{"formula": "gaseous GeCl3(NEtMe)", "case": "name: trichloro(ethylmethylamino)germane", "xc": "binary-encounter-Bethe (BEB) theory on G0W0 levels//ωB97X-D3(BJ)", "remark": "not checked against measurements", "σ_ion (total, electron impact, 70 eV) [Å²]": 24.0, "σ_ion (total, electron impact, 100 eV) [Å²]": 23.1, "σ_ion (total, electron impact, 200 eV) [Å²]": 18.0, "σ_ion (total, electron impact, 500 eV) [Å²]": 10.4, "σ_ion (total, electron impact, 1000 eV) [Å²]": 6.22}
{"formula": "gaseous Ga(MeCp)Me2", "case": "name: dimethyl(methylcyclopentadienyl)gallium", "xc": "binary-encounter-Bethe (BEB) theory on G0W0 levels//ωB97X-D3(BJ)", "remark": "not checked against measurements", "σ_ion (total, electron impact, 70 eV) [Å²]": 25.3, "σ_ion (total, electron impact, 100 eV) [Å²]": 24.4, "σ_ion (total, electron impact, 200 eV) [Å²]": 19.3, "σ_ion (total, electron impact, 500 eV) [Å²]": 11.5, "σ_ion (total, electron impact, 1000 eV) [Å²]": 7.03}
{"formula": "gaseous P(SMe)3", "case": "name: tris(methanethiolato)phosphine", "xc": "binary-encounter-Bethe (BEB) theory on G0W0 levels//ωB97X-D3(BJ)", "remark": "not checked against measurements", "σ_ion (total, electron impact, 70 eV) [Å²]": 25.8, "σ_ion (total, electron impact, 100 eV) [Å²]": 24.2, "σ_ion (total, electron impact, 200 eV) [Å²]": 18.2, "σ_ion (total, electron impact, 500 eV) [Å²]": 10.2, "σ_ion (total, electron impact, 1000 eV) [Å²]": 6.09}
{"formula": "gaseous SnClI2", "case": "name: chlorodiiodotin", "xc": "binary-encounter-Bethe (BEB) theory on G0W0 levels//ωB97X-D3(BJ)", "remark": "not checked against measurements", "σ_ion (total, electron impact, 70 eV) [Å²]": 18.2, "σ_ion (total, electron impact, 100 eV) [Å²]": 16.6, "σ_ion (total, electron impact, 200 eV) [Å²]": 12.0, "σ_ion (total, electron impact, 500 eV) [Å²]": 6.56, "σ_ion (total, electron impact, 1000 eV) [Å²]": 3.85}
{"formula": "gaseous ZnCl(NC4H8)", "case": "name: chloro(pyrrolidino)zinc", "xc": "binary-encounter-Bethe (BEB) theory on G0W0 levels//ωB97X-D3(BJ)", "remark": "not checked against measurements", "σ_ion (total, electron impact, 70 eV) [Å²]": 19.2, "σ_ion (total, electron impact, 100 eV) [Å²]": 18.9, "σ_ion (total, electron impact, 200 eV) [Å²]": 15.5, "σ_ion (total, electron impact, 500 eV) [Å²]": 9.47, "σ_ion (total, electron impact, 1000 eV) [Å²]": 5.88}
{"formula": "gaseous NbCl5(SMe2)", "case": "name: pentachloro(dimethyl sulfide)niobium", "xc": "binary-encounter-Bethe (BEB) theory on Hartree-Fock orbitals with an ωB97M-V threshold", "remark": "not checked against measurements", "σ_ion (total, electron impact, 70 eV) [Å²]": 27.5, "σ_ion (total, electron impact, 100 eV) [Å²]": 26.6, "σ_ion (total, electron impact, 200 eV) [Å²]": 20.8, "σ_ion (total, electron impact, 500 eV) [Å²]": 12.0, "σ_ion (total, electron impact, 1000 eV) [Å²]": 7.24}
{"formula": "gaseous tBu-dad", "case": "name: 1,4-di-tert-butyl-1,4-diazabutadiene", "xc": "binary-encounter-Bethe (BEB) theory on G0W0 levels//ωB97X-D3(BJ)", "remark": "not checked against measurements", "σ_ion (total, electron impact, 70 eV) [Å²]": 31.9, "σ_ion (total, electron impact, 100 eV) [Å²]": 31.1, "σ_ion (total, electron impact, 200 eV) [Å²]": 24.6, "σ_ion (total, electron impact, 500 eV) [Å²]": 14.4, "σ_ion (total, electron impact, 1000 eV) [Å²]": 8.72}
{"formula": "gaseous GeH2Me", "case": "name: dihydrido(methyl)germanium", "xc": "binary-encounter-Bethe (BEB) theory on G0W0 levels//ωB97X-D3(BJ)", "remark": "not checked against measurements", "σ_ion (total, electron impact, 70 eV) [Å²]": 7.96, "σ_ion (total, electron impact, 100 eV) [Å²]": 7.41, "σ_ion (total, electron impact, 200 eV) [Å²]": 5.51, "σ_ion (total, electron impact, 500 eV) [Å²]": 3.08, "σ_ion (total, electron impact, 1000 eV) [Å²]": 1.83}
{"formula": "gaseous MnBr(CO)3", "case": "name: bromotricarbonylmanganese", "xc": "binary-encounter-Bethe (BEB) theory on G0W0 levels//ωB97X-D3(BJ)", "remark": "not checked against measurements", "σ_ion (total, electron impact, 70 eV) [Å²]": 15.8, "σ_ion (total, electron impact, 100 eV) [Å²]": 16.1, "σ_ion (total, electron impact, 200 eV) [Å²]": 13.8, "σ_ion (total, electron impact, 500 eV) [Å²]": 8.64, "σ_ion (total, electron impact, 1000 eV) [Å²]": 5.38}
{"formula": "gaseous YHEt2", "case": "name: diethylhydridoyttrium", "xc": "binary-encounter-Bethe (BEB) theory on G0W0 levels//ωB97X-D3(BJ)", "remark": "not checked against measurements", "σ_ion (total, electron impact, 70 eV) [Å²]": 18.6, "σ_ion (total, electron impact, 100 eV) [Å²]": 17.7, "σ_ion (total, electron impact, 200 eV) [Å²]": 13.6, "σ_ion (total, electron impact, 500 eV) [Å²]": 7.80, "σ_ion (total, electron impact, 1000 eV) [Å²]": 4.68}
{"formula": "gaseous WH2F", "case": "name: fluorodihydridotungsten", "xc": "binary-encounter-Bethe (BEB) theory on G0W0 levels//ωB97X-D3(BJ)", "remark": "not checked against measurements", "σ_ion (total, electron impact, 70 eV) [Å²]": 7.85, "σ_ion (total, electron impact, 100 eV) [Å²]": 7.67, "σ_ion (total, electron impact, 200 eV) [Å²]": 6.21, "σ_ion (total, electron impact, 500 eV) [Å²]": 3.74, "σ_ion (total, electron impact, 1000 eV) [Å²]": 2.30}
{"formula": "gaseous SeBr(NH2)", "case": "name: amidobromoselenium", "xc": "binary-encounter-Bethe (BEB) theory on G0W0 levels//ωB97X-D3(BJ)", "remark": "not checked against measurements", "σ_ion (total, electron impact, 70 eV) [Å²]": 11.5, "σ_ion (total, electron impact, 100 eV) [Å²]": 10.8, "σ_ion (total, electron impact, 200 eV) [Å²]": 8.16, "σ_ion (total, electron impact, 500 eV) [Å²]": 4.60, "σ_ion (total, electron impact, 1000 eV) [Å²]": 2.74}
{"formula": "gaseous MoCl2(OH)", "case": "name: dichloro(hydroxo)molybdenum", "xc": "binary-encounter-Bethe (BEB) theory on G0W0 levels//ωB97X-D3(BJ)", "remark": "not checked against measurements", "σ_ion (total, electron impact, 70 eV) [Å²]": 14.1, "σ_ion (total, electron impact, 100 eV) [Å²]": 13.7, "σ_ion (total, electron impact, 200 eV) [Å²]": 10.9, "σ_ion (total, electron impact, 500 eV) [Å²]": 6.39, "σ_ion (total, electron impact, 1000 eV) [Å²]": 3.87}
{"formula": "gaseous FeCl", "case": "name: iron monochloride", "xc": "binary-encounter-Bethe (BEB) theory on G0W0 levels//ωB97X-D3(BJ)", "remark": "not checked against measurements; a ground state's spin is unsure", "σ_ion (total, electron impact, 70 eV) [Å²]": 7.49, "σ_ion (total, electron impact, 100 eV) [Å²]": 7.26, "σ_ion (total, electron impact, 200 eV) [Å²]": 5.90, "σ_ion (total, electron impact, 500 eV) [Å²]": 3.64, "σ_ion (total, electron impact, 1000 eV) [Å²]": 2.27}
{"formula": "gaseous B(SH)", "case": "name: (sulfanyl)boron", "xc": "binary-encounter-Bethe (BEB) theory on G0W0 levels//ωB97X-D3(BJ)", "remark": "not checked against measurements", "σ_ion (total, electron impact, 70 eV) [Å²]": 6.20, "σ_ion (total, electron impact, 100 eV) [Å²]": 5.78, "σ_ion (total, electron impact, 200 eV) [Å²]": 4.30, "σ_ion (total, electron impact, 500 eV) [Å²]": 2.40, "σ_ion (total, electron impact, 1000 eV) [Å²]": 1.43}
{"formula": "gaseous SiH2(nBu)", "case": "name: butyldihydridosilicon", "xc": "binary-encounter-Bethe (BEB) theory on G0W0 levels//ωB97X-D3(BJ)", "remark": "not checked against measurements", "σ_ion (total, electron impact, 70 eV) [Å²]": 16.3, "σ_ion (total, electron impact, 100 eV) [Å²]": 15.5, "σ_ion (total, electron impact, 200 eV) [Å²]": 11.9, "σ_ion (total, electron impact, 500 eV) [Å²]": 6.80, "σ_ion (total, electron impact, 1000 eV) [Å²]": 4.07}
{"formula": "gaseous ScEt2(NH2)", "case": "name: amidodiethylscandium", "xc": "binary-encounter-Bethe (BEB) theory on Hartree-Fock orbitals with an ωB97M-V threshold", "remark": "not checked against measurements", "σ_ion (total, electron impact, 70 eV) [Å²]": 17.9, "σ_ion (total, electron impact, 100 eV) [Å²]": 17.4, "σ_ion (total, electron impact, 200 eV) [Å²]": 13.7, "σ_ion (total, electron impact, 500 eV) [Å²]": 8.01, "σ_ion (total, electron impact, 1000 eV) [Å²]": 4.85}
{"formula": "gaseous Mg(OH)(OEt)", "case": "name: ethoxo(hydroxo)magnesium", "xc": "binary-encounter-Bethe (BEB) theory on G0W0 levels//ωB97X-D3(BJ)", "remark": "not checked against measurements", "σ_ion (total, electron impact, 70 eV) [Å²]": 12.6, "σ_ion (total, electron impact, 100 eV) [Å²]": 12.4, "σ_ion (total, electron impact, 200 eV) [Å²]": 10.0, "σ_ion (total, electron impact, 500 eV) [Å²]": 5.94, "σ_ion (total, electron impact, 1000 eV) [Å²]": 3.62}
{"formula": "gaseous TiCpCl3", "case": "name: trichloro(cyclopentadienyl)titanium", "xc": "binary-encounter-Bethe (BEB) theory on G0W0 levels//ωB97X-D3(BJ)", "remark": "not checked against measurements", "σ_ion (total, electron impact, 70 eV) [Å²]": 25.3, "σ_ion (total, electron impact, 100 eV) [Å²]": 24.4, "σ_ion (total, electron impact, 200 eV) [Å²]": 19.1, "σ_ion (total, electron impact, 500 eV) [Å²]": 11.1, "σ_ion (total, electron impact, 1000 eV) [Å²]": 6.71}
{"formula": "gaseous InMe2Et", "case": "name: ethyldimethylindium", "xc": "binary-encounter-Bethe (BEB) theory on G0W0 levels//ωB97X-D3(BJ)", "remark": "not checked against measurements", "σ_ion (total, electron impact, 70 eV) [Å²]": 17.7, "σ_ion (total, electron impact, 100 eV) [Å²]": 17.1, "σ_ion (total, electron impact, 200 eV) [Å²]": 13.6, "σ_ion (total, electron impact, 500 eV) [Å²]": 8.06, "σ_ion (total, electron impact, 1000 eV) [Å²]": 4.92}
{"formula": "gaseous InMe3(C2H4)", "case": "name: (ethylene)trimethylindium", "xc": "binary-encounter-Bethe (BEB) theory on G0W0 levels//ωB97X-D3(BJ)", "remark": "not checked against measurements", "σ_ion (total, electron impact, 70 eV) [Å²]": 20.5, "σ_ion (total, electron impact, 100 eV) [Å²]": 19.8, "σ_ion (total, electron impact, 200 eV) [Å²]": 15.7, "σ_ion (total, electron impact, 500 eV) [Å²]": 9.29, "σ_ion (total, electron impact, 1000 eV) [Å²]": 5.66}
{"formula": "gaseous FeCp(SiH3)(CO)", "case": "name: carbonyl(cyclopentadienyl)(silyl)iron", "xc": "binary-encounter-Bethe (BEB) theory on G0W0 levels//ωB97X-D3(BJ)", "remark": "not checked against measurements", "σ_ion (total, electron impact, 70 eV) [Å²]": 22.7, "σ_ion (total, electron impact, 100 eV) [Å²]": 22.5, "σ_ion (total, electron impact, 200 eV) [Å²]": 18.5, "σ_ion (total, electron impact, 500 eV) [Å²]": 11.3, "σ_ion (total, electron impact, 1000 eV) [Å²]": 6.95}
{"formula": "gaseous InCl(NEt2)", "case": "name: chloro(diethylamido)indium", "xc": "binary-encounter-Bethe (BEB) theory on G0W0 levels//ωB97X-D3(BJ)", "remark": "not checked against measurements", "σ_ion (total, electron impact, 70 eV) [Å²]": 22.5, "σ_ion (total, electron impact, 100 eV) [Å²]": 21.8, "σ_ion (total, electron impact, 200 eV) [Å²]": 17.3, "σ_ion (total, electron impact, 500 eV) [Å²]": 10.2, "σ_ion (total, electron impact, 1000 eV) [Å²]": 6.21}